Simulation summary

## Sr4GeTeI2 [P2/m], +1.5% uniaxial strain along [100]
r²SCAN results
frequency of the lowest Γ-point optical mode (negative values denote imaginary frequencies): 29.77 cm⁻¹

## Rb₂CsI₃ [P-3m1]
GGA-PBEsol results
frequency of the lowest Γ-point optical mode (negative values denote imaginary frequencies): 36.15 cm⁻¹
average high-frequency dielectric constant: 2.874
orientationally averaged refractive index in the long-wavelength limit: 1.695
birefringence n∥ − n⊥ relative to the optic axis: 0.003

## MgLaSn [I4/mmm]
SevenNet-0 (machine-learned potential) results
frequency of the lowest Γ-point optical mode (negative values denote imaginary frequencies): 42.90 cm⁻¹

## LaSrSbS [R3m]
SevenNet-0 (machine-learned potential) results
frequency of the lowest Γ-point optical mode (negative values denote imaginary frequencies): 71.34 cm⁻¹

## Pd₂MgSr [R-3m]
MACE-MPA-0 (machine-learned potential) results
frequency of the lowest Γ-point optical mode (negative values denote imaginary frequencies): 76.74 cm⁻¹

## GaIn₄As₅ [I-4], at the lattice parameters of In₄GaP₅
GGA-PBEsol results
frequency of the lowest Γ-point optical mode (negative values denote imaginary frequencies): 52.70 cm⁻¹

## Cd₂Pb₂S₃Te [Cm]
HSE06 results
frequency of the lowest Γ-point optical mode (negative values denote imaginary frequencies): -34.93 cm⁻¹

## InHg₂AgSe₄ [I-42m]
rev-vdW-DF2 results
frequency of the lowest Γ-point optical mode (negative values denote imaginary frequencies): 12.11 cm⁻¹

## Zr₃S₃SeTe₂ [Cm], (001) biaxial strain, ε∥ = +3%, ε⊥ = 0
r2SCAN+D3(BJ) results
frequency of the lowest Γ-point optical mode (negative values denote imaginary frequencies): 41.19 cm⁻¹

## Ga₂PSb [R3m], +2.4% biaxial strain parallel to (0001)
MACE-MPA-0 (machine-learned potential) results
frequency of the lowest Γ-point optical mode (negative values denote imaginary frequencies): 38.88 cm⁻¹

## AlGe2Sb [I-42d], +1.6% biaxial strain in the (001) plane
HSE06 results
frequency of the lowest Γ-point optical mode (negative values denote imaginary frequencies): 69.90 cm⁻¹

## AgTeF₆ [Fm-3m]
HSE06 results
frequency of the lowest Γ-point optical mode (negative values denote imaginary frequencies): 34.58 cm⁻¹

## AlB2-type zirconium boride [P6/mmm], -0.5% biaxial strain parallel to (10-10)
HSE06 results
frequency of the lowest Γ-point optical mode (negative values denote imaginary frequencies): 473.0 cm⁻¹

## In3Al2P4Sb [Imm2]
SevenNet-0 (machine-learned potential) results
frequency of the lowest Γ-point optical mode (negative values denote imaginary frequencies): 44.22 cm⁻¹

## Cd₂Au₂YMg [P-3m1]
r²SCAN results
frequency of the lowest Γ-point optical mode (negative values denote imaginary frequencies): 47.05 cm⁻¹

## Ga₅PAs₃Sb [Imm2]
GGA-PBEsol results
frequency of the lowest Γ-point optical mode (negative values denote imaginary frequencies): 48.94 cm⁻¹
mean κ_lat (T = 300 K): 18.75 W/m·K
κl,avg (300 K, no isotope scattering): 19.05 W/m·K

## Al₃CuRu₂ [Cmmm], at 7.5 GPa
HSE06 results
frequency of the lowest Γ-point optical mode (negative values denote imaginary frequencies): 158.1 cm⁻¹

## SnCeO₄ [P4/mmm], -3% biaxial strain parallel to (001)
GGA-PBEsol results
frequency of the lowest Γ-point optical mode (negative values denote imaginary frequencies): -277.0 cm⁻¹

## Nb₂Ti₂CN₃ [P4mm]
GGA-PBEsol results
frequency of the lowest Γ-point optical mode (negative values denote imaginary frequencies): 150.4 cm⁻¹

## SnAl₂ZnO₆ [P-3m1], +1.6% biaxial strain parallel to (0001)
rev-vdW-DF2 results
frequency of the lowest Γ-point optical mode (negative values denote imaginary frequencies): 59.42 cm⁻¹

## Pt5ZnSe [P4/mmm]
GGA-PBEsol results
frequency of the lowest Γ-point optical mode (negative values denote imaginary frequencies): 65.87 cm⁻¹
phonon-limited basal-plane resistivity at 300 K: 35.09 μΩ-cm
phonon-induced electrical resistivity in the c direction at 300 K: 44.26 μΩ-cm
electron-phonon coupling strength λ: 0.407
electronic mean free path at T = 300 K: 6.850 nm

## columbium [Fddd], at 9 GPa
GGA-PBEsol results
frequency of the lowest Γ-point optical mode (negative values denote imaginary frequencies): 17.35 cm⁻¹

## GaZnMg₄ [I422]
GGA-PBEsol results
frequency of the lowest Γ-point optical mode (negative values denote imaginary frequencies): 111.7 cm⁻¹

## titanium disulphide [R3m], at the lattice parameters of TiSe₂
r2SCAN+D3(BJ) results
frequency of the lowest Γ-point optical mode (negative values denote imaginary frequencies): 53.54 cm⁻¹

## cadmium germanium diphosphide chalcopyrite
HISS results
frequency of the lowest Γ-point optical mode (negative values denote imaginary frequencies): 72.94 cm⁻¹

## LiBSiS₄ [I-4]
GGA-PBEsol results
frequency of the lowest Γ-point optical mode (negative values denote imaginary frequencies): 123.6 cm⁻¹
average high-frequency dielectric constant: 5.432
orientationally averaged refractive index in the long-wavelength limit: 2.331
birefringence n∥ − n⊥ relative to the optic axis: 0.024

## CaK₂Cl₄ [C2/m]
r2SCAN+D3(BJ) results
frequency of the lowest Γ-point optical mode (negative values denote imaginary frequencies): 68.67 cm⁻¹
average high-frequency dielectric constant: 2.528
orientationally averaged refractive index in the long-wavelength limit: 1.590

## Cd₄S₃Se [Cm]
GGA-PBEsol results
frequency of the lowest Γ-point optical mode (negative values denote imaginary frequencies): 37.66 cm⁻¹

## Ti2Ta2C3 [C2/m]
HSE06 results
frequency of the lowest Γ-point optical mode (negative values denote imaginary frequencies): 144.7 cm⁻¹

## L12 zirconium trialuminide, at 12 GPa
GGA-PBEsol results
frequency of the lowest Γ-point optical mode (negative values denote imaginary frequencies): 247.6 cm⁻¹

## SrCO3 [R3m], -1.5% uniaxial strain along [0001]
r²SCAN results
frequency of the lowest Γ-point optical mode (negative values denote imaginary frequencies): 147.7 cm⁻¹

## NiPt₅Si₃ [Amm2]
GGA-PBEsol results
frequency of the lowest Γ-point optical mode (negative values denote imaginary frequencies): 56.26 cm⁻¹
electron-phonon coupling strength λ: 0.291
electronic mean free path at T = 300 K: 9.698 nm